Computed values

amorphous InGaZnO4 generated with a cooling rate of 270 K/ps, Zn atom (bonded to 4 O at 1.88 to 2.11 Å), sample 7, generated by quenching, no defect introduced | DFT (r2SCAN) (remark: such values missed their lab check; a learned potential made the glass) | nuclear quadrupole coupling constant C_Q of ⁶⁷Zn 24.4 MHz | quadrupolar asymmetry parameter η_Q 0.68